Simulation summary

At the r2SCAN+rVV10 level, cubic YLiGe [F-43m, cubic] shows a magnetic moment of 0.00 Bohr magnetons per atom.
According to r2SCAN+rVV10, orthorhombic Bi2I4O13 [P212121, orthorhombic] has a magnetic moment of 0.00 Bohr magnetons per atom.
At the r2SCAN+rVV10 level, monoclinic C4N5S3 [P21/c, monoclinic] shows a magnetic moment of 0.00 Bohr magnetons per atom.
According to HSE06+D3, monoclinic Ga8PdGe3Br32 [C2/m, monoclinic] (remark: the magnetic order is undecided) has a magnetic moment of 0.05 Bohr magnetons per atom.
According to r2SCAN+rVV10, orthorhombic Nd2SiS [Cmcm, orthorhombic] (remark: 4f moments left out) has a magnetic moment of 0.00 Bohr magnetons per atom.
At the r2SCAN+rVV10 level, Ti3Mo2Si3 [Amm2] (remark: the magnetic order is undecided) shows a magnetic moment of 0.05 Bohr magnetons per atom.
According to r2SCAN+rVV10, triclinic Ta2LaSrO3N3 [P1, triclinic] has a magnetic moment of 0.00 Bohr magnetons per atom.
According to r2SCAN0, Ca3MgO4 [Cmmm] has a magnetic moment of 0.00 Bohr magnetons per atom.